DFT results

When Ba3InN in P-1 is calculated with r2SCAN+rVV10, the layer thickness between outermost nuclei is 3.65 Å, the layer spacing in the crystal is 6.48 Å and the shortest contact between layers is 3.93 Å.

When Nb₃SiTe₆ in Pnma is calculated with r2SCAN+rVV10, the layer thickness between outermost nuclei is 3.80 Å, the layer strain when freed is 0.0 %, the layer spacing in the crystal is 7.08 Å and the shortest contact between layers is 3.92 Å.

When AgTaO₇Se₂ in Cmcm is calculated with r2SCAN+rVV10, the layer thickness between outermost nuclei is 4.49 Å, the layer spacing in the crystal is 5.34 Å and the shortest contact between layers is 2.81 Å.

When ZnGeF₄ in C2/c is calculated with r2SCAN+rVV10, the layer thickness between outermost nuclei is 4.44 Å, the layer spacing in the crystal is 6.96 Å and the shortest contact between layers is 3.42 Å.

We ran r2SCAN+rVV10 on PtSrBa₂ in Cmmm and found that its layer thickness between outermost nuclei is 4.17 Å, its layer spacing in the crystal is 7.06 Å and its shortest contact between layers is 4.22 Å.

We ran r2SCAN+rVV10 on As2SeS2 in P21/c and found that its layer thickness between outermost nuclei is 3.46 Å, its layer spacing in the crystal is 4.28 Å and its shortest contact between layers is 3.45 Å.

When GeNbTe6 in C2/m is calculated with r2SCAN+rVV10, the layer thickness between outermost nuclei is 4.64 Å, the layer spacing in the crystal is 6.74 Å and the shortest contact between layers is 3.96 Å.

When SbTe₂Se₆ in C2/m is calculated with r2SCAN+rVV10, the layer thickness between outermost nuclei is 3.35 Å, the layer spacing in the crystal is 6.24 Å and the shortest contact between layers is 3.62 Å.

When CaGe₂P₂ in R-3m is calculated with r2SCAN+rVV10, the layer thickness between outermost nuclei is 6.31 Å, the layer strain when freed is -2.5 %, the layer spacing in the crystal is 8.12 Å and the shortest contact between layers is 2.99 Å.

When BiAsSe₃ in R3m is calculated with r2SCAN+rVV10, the layer thickness between outermost nuclei is 6.76 Å, the layer strain when freed is -0.4 %, the layer spacing in the crystal is 9.59 Å and the shortest contact between layers is 3.66 Å.

When As2Se3 in R-3m is calculated with r2SCAN+rVV10, the layer thickness between outermost nuclei is 6.43 Å, the layer strain when freed is -0.3 %, the layer spacing in the crystal is 9.37 Å and the shortest contact between layers is 3.67 Å.

We ran r2SCAN+rVV10 on PtTe in R-3m and found that its layer thickness between outermost nuclei is 4.04 Å, its layer strain when freed is -0.2 %, its layer spacing in the crystal is 7.26 Å and its shortest contact between layers is 3.95 Å.